DFT results

With LAK ΔSCF on r2SCAN geometries, we obtain for a metal with a share of the trapped electrons at an O vacancy (charge 0) in amorphous oxide with a metal composition of In:Ga:Zn = 1:3:6 (remark: not checked against measurements; a learned potential made the glass; some sites may ionize in a larger cell; some sites include a lasting rearrangement of the glass) a core-level Zn 2p binding-energy shift (relative to its element's mean in the defect-free film, highest of 24 sites where that is Zn) of 0.44 eV and a scatter (1σ) of the core-level Zn 2p binding-energy shift (over 24 sites where that is Zn) of 0.25 eV.

Calculations on a Zn atom (neighbours O at 1.87, 1.94 and 2.01 Å; H at 1.62 Å; nearest metal Zn at 2.70 Å; 1.62 Å from the defect) at an O vacancy holding two H (charge 0; as two H on metals; the missing O was bonded to 2 In and 1 Zn; nearest metals Zn at 2.0 Å, In at 2.1 Å, Zn at 2.9 Å, In at 3.1 Å and Zn at 3.4 Å) in amorphous oxide with a metal composition of In:Ga:Zn = 2:1:2 with HSE06 ΔSCF on r2SCAN geometries (remark: not checked against measurements; a learned potential made the glass; includes a lasting rearrangement of the glass) yield a core-level Zn 2p binding-energy shift (relative to its element's mean in the defect-free film) of -0.12 eV.

With HSE06 ΔSCF on r2SCAN geometries, we obtain for a Zn atom (neighbours O at 1.94, 1.98, 2.01 and 2.10 Å; nearest metal Ga at 2.90 Å; 2.41 Å from the defect) at interstitial H (charge +1; as a hydroxyl; nearest metals Zn at 2.4 Å, In at 2.7 Å, In at 2.8 Å, Zn at 2.9 Å and Ga at 3.2 Å) in amorphous oxide with a metal composition of In:Ga:Zn = 1:4:1 (remark: not checked against measurements; a learned potential made the glass; without the cell's charged background, about 0.2 eV higher per unit of positive charge) a core-level Zn 2p binding-energy shift (relative to its element's mean in the defect-free film) of 0.61 eV.

Calculations on a Zn atom (with a share of the trapped electrons; neighbours O at 2.06 and 2.08 Å; nearest metal Zn at 2.53 Å; 1.34 Å from the defect) at an O vacancy with one H 3.4 Å away (charge -1; as H on metal; the missing O was bonded to 2 Ga and 2 Zn; the metals nearest to the vacant site are Zn at 1.3 Å, Zn at 1.6 Å, Ga at 2.3 Å, In at 2.8 Å and Ga at 3.2 Å) in InGaZnO4 quenched into the amorphous state at 3 K ps⁻¹ with HSE06 ΔSCF on r2SCAN geometries (remark: not checked against measurements; a learned potential made the glass; it may ionize in a larger cell; metals trap two of the electrons, and in HSE06 such forms are almost never as stable as charge +1; without the cell's charged background, about 0.2 eV higher per unit of positive charge) yield a core-level Zn 2p binding-energy shift (relative to its element's mean in the defect-free film) of -0.07 eV.

Calculations on a Zn atom (with a share of the trapped electrons; neighbours O at 1.98, 1.98 and 2.16 Å; nearest metal Zn at 2.51 Å; 1.51 Å from the defect) at an O vacancy (charge 0; the missing O was bonded to 1 In and 3 Zn; nearest metals Zn at 1.5 Å, Zn at 1.6 Å, Zn at 1.6 Å, In at 2.4 Å and Zn at 3.6 Å) in amorphous oxide with a metal composition of In:Ga:Zn = 1:1:4 with LAK ΔSCF on r2SCAN geometries (remark: not checked against measurements; a learned potential made the glass) yield a core-level Zn 2p binding-energy shift (relative to its element's mean in the defect-free film) of 0.42 eV.

With HSE06 ΔSCF on r2SCAN geometries, we obtain for a Zn atom (neighbours O at 1.95, 1.96 and 1.97 Å; H at 1.70 Å; nearest metal Ga at 2.96 Å; 1.7 Å from the defect) at interstitial H (charge -1; as H on metal; nearest metals Zn at 1.7 Å, Ga at 1.7 Å, Ga at 2.6 Å, Ga at 2.6 Å and Ga at 3.3 Å) in amorphous Ga-Zn oxide (Ga:Zn = 5:1) (remark: not checked against measurements; a learned potential made the glass; usually not the lowest form at this charge; without the cell's charged background, about 0.2 eV higher per unit of positive charge) a core-level Zn 2p binding-energy shift (relative to its element's mean in the defect-free film) of 0.08 eV.

With LAK ΔSCF on r2SCAN geometries, we obtain for the nearest metal to an H on metal at an O vacancy holding one H (charge +1) in amorphous Ga-Zn oxide (Ga:Zn = 1:2) (remark: not checked against measurements; a learned potential made the glass; without the cell's charged background, about 0.2 eV higher per unit of positive charge; some sites include a lasting rearrangement of the glass) a core-level Zn 2p binding-energy shift (relative to its element's mean in the defect-free film, lowest of 5 sites where that is Zn) of -0.04 eV and a core-level Zn 2p binding-energy shift (relative to its element's mean in the defect-free film, highest of 5 sites where that is Zn) of 0.49 eV.

With r2SCAN ΔSCF, we obtain for a Zn atom (neighbours O at 1.95, 1.97, 2.01 and 2.14 Å; nearest metal In at 3.12 Å) in amorphous In-Zn-O with In:Zn = 2:1 (quenched sample no. 7, free of defects) (remark: not checked against measurements; a learned potential made the glass) a core-level Zn 2p binding-energy shift (relative to its element's mean in the defect-free film) of 0.10 eV.

With HSE06 ΔSCF on r2SCAN geometries, we obtain for a Zn atom (neighbours O at 1.97, 2.00 and 2.06 Å; H at 1.58 Å; nearest metal Zn at 2.78 Å; 1.58 Å from the defect) at an O vacancy holding one H (charge +1; as H on metal; the missing O was bonded to 1 Ga and 2 Zn; nearest metals Zn at 1.6 Å, Zn at 1.9 Å, Ga at 2.8 Å, Ga at 3.2 Å and Ga at 3.4 Å) in amorphous Ga-Zn-O with Ga:Zn = 1:1 (remark: not checked against measurements; a learned potential made the glass; includes a lasting rearrangement of the glass; without the cell's charged background, about 0.2 eV higher per unit of positive charge) a core-level Zn 2p binding-energy shift (relative to its element's mean in the defect-free film) of 0.37 eV.

Calculations on a Zn atom (with a share of the trapped electrons; neighbours O at 2.07, 2.14, 2.19 and 2.27 Å; nearest metal Zn at 2.73 Å; 1.46 Å from the defect) at an O vacancy (charge 0; the missing O was bonded to 2 In and 2 Zn; nearest metals Zn at 1.4 Å, Zn at 1.5 Å, In at 2.4 Å, In at 2.6 Å and Zn at 3.6 Å) in amorphous oxide with a metal composition of In:Ga:Zn = 3:1:1 with r2SCAN ΔSCF (remark: not checked against measurements; a learned potential made the glass) yield a core-level Zn 2p binding-energy shift (relative to its element's mean in the defect-free film) of 0.41 eV.

With r2SCAN ΔSCF on HSE06 geometries, we obtain for a Zn atom (bonded to 4 O at 1.93 to 2.03 Å; 2.7 Å from the defect's centre; 0.3 Å into the amorphous HfO2 from the interface) at an O vacancy (charge +2; 2.0 Å into the amorphous InGaZn4O7 from the interface) in a stack of amorphous HfO2 on amorphous InGaZn4O7 (remark: atoms' shifts narrowly missed their lab check; one small model of the interface; includes a wider rearrangement of the stack; atoms move off their sites; includes this model's interface dipole) a core-level Zn 2p binding-energy shift (relative to the mean line inside the amorphous InGaZn4O7 without the defect) of 0.31 eV.

With HSE06 ΔSCF on r2SCAN geometries, we obtain for a Zn atom (neighbours O at 1.95, 1.98 and 1.99 Å; H at 1.67 Å; nearest metal Zn at 3.00 Å; 1.67 Å from the defect) at an O vacancy holding one H (charge +1; as H on metal; the missing O was bonded to 1 In and 3 Zn; nearest metals Zn at 1.9 Å, Zn at 2.0 Å, In at 2.3 Å, Zn at 2.6 Å and Zn at 3.4 Å) in amorphous In-Zn-O with In:Zn = 1:2 (remark: not checked against measurements; a learned potential made the glass; without the cell's charged background, about 0.2 eV higher per unit of positive charge) a core-level Zn 2p binding-energy shift (relative to its element's mean in the defect-free film) of 0.28 eV.